DFT (PBEsol) gives IrNi3GeSi3 (Pm) (+0.75% biaxial strain in the (001) plane) a maximum distance from Ge to its first-shell neighbors of 2.772 angstrom and an ε_zz (z normal to the (001) plane) of -0.760 %.
DFT (r2SCAN) gives BaSrTi2O6 (P4mm) (remark: doubtful: it includes the strain energy of another functional's geometry) a heat of formation of -3.45 eV/atom.